Calculated properties

1. rhombohedral PdSrBr6 (R-3, #148): N12 hole mass (harmonic mean over directions) 4.316 m_e
2. cubic Sn3BaTe4 (Pm-3m, #221): PBEsol (remark: doubtful: the gap is so narrow that the bands may be inverted) hole mass (harmonic mean over directions) 0.059 m_e
3. KNaYScS4 (P2/m): r²SCAN hole mass (harmonic mean over directions) 0.554 m_e
4. triclinic In2AgCuSe2Te2 (P1, #1): r²SCAN (remark: doubtful: the gap is so narrow that the bands may be inverted) hole mass (harmonic mean over directions) 0.134 m_e